Simulation summary

La₅SbTe₄ [I4/mmm, #139] by r2SCAN+rVV10 -> formation energy -1.79 eV per atom
La₃InTe₂ [Immm, #71] by r2SCAN+rVV10 -> wavelength (dip in reflectance) 440 nm, reflectance (dip in reflectance) 22 %
Zn2Ge3O8 [P4332] by HSE06 -> calculated band gap 4.58 eV
RaAcCuTe₃ [Cmcm, #63] by r2SCAN+rVV10 -> energy above hull 26 meV/atom, cohesive energy 4.34 eV/atom, density 6.95 g/cm³, formation energy with spin-orbit coupling -1.474 eV/atom
V₆CN₂ [P4₂/mnm, #136] by r2SCAN -> nearest neighbours (V–N) 1.96 Å, nearest neighbours (V–C) 1.97 Å
CaTiSi₂O₇ [C2, #5] by r2SCAN -> elastic constant (C44) 67.7 GPa, elastic constant (C55) 99.1 GPa, elastic constant (C66) 60.6 GPa, elastic constant (C15) -1.6 GPa, elastic constant (C25) 39.9 GPa, elastic constant (C35) 21.1 GPa
YAl2Sn [P4/mmm] by r2SCAN -> states at the Fermi level 0.48 per eV per atom
CaLa₅Y₄ [P4/mmm, #123] by r2SCAN -> nearest neighbours (La–Y) 3.66 Å, nearest neighbours (Ca–Ca) 3.77 Å
Zr₃C₂O [C2/m, #12] by r2SCAN -> wavelength (dip in reflectance) 450 nm, reflectance (dip in reflectance) 21 %
MgZnSe2 [Pmn21] by HSE06 -> calculated band gap 3.01 eV
AgPtO2 [P2/m] by r2SCAN -> elastic constant (C11) 175 GPa, elastic constant (C12) 84.7 GPa, elastic constant (C13) 119 GPa, elastic constant (C22) 260 GPa, elastic constant (C23) 108 GPa, elastic constant (C33) 235 GPa
La₂Cu₃ZnGe₄ [P4̄m2, #115] by r2SCAN -> formation energy -0.58 eV per atom
PuSe₂ [P4/nmm, #129] by r2SCAN -> states at Fermi level with spin-orbit coupling 0.44 per eV per atom
Y₅GaAl₂ [I4/mcm, #140] by r2SCAN -> mean Bader basin volume (Y) 20.5 Å³, mean Bader basin volume (Ga) 42.1 Å³, mean Bader basin volume (Al) 34.5 Å³
Ti₂Mn₂CoRhSi₂ [P4̄m2, #115] by r2SCAN -> bulk over shear modulus 1.67, longitudinal sound speed 7.67 km/s, transverse sound speed 4.43 km/s, mean sound speed 4.91 km/s, Debye temperature 639 K, minimum lattice thermal conductivity 1.8 W/(m K)
La₂Mg₄RuCu [Amm2, #38], Ru-99 Moessbauer spectrometry by r2SCAN -> isomer shift against Ru metal (Ru) -0.31 mm/s, quadrupole coupling (Ru) 1.00 mm/s, field gradient Vzz (Ru) 13.0 ×10²¹ V/m², field gradient's asymmetry (Ru) 0.66